At the HSE06 hybrid DFT level, Ba2SnBi2(100) (#36) (thickness t = 4.7 Å) shows a theoretical min. direct gap of 1.440 eV.

According to GGA-PBEsol, the (001) surface of SrZrO3 (C2/c) (8.3 Å film) has a theoretical min. direct gap of 3.685 eV.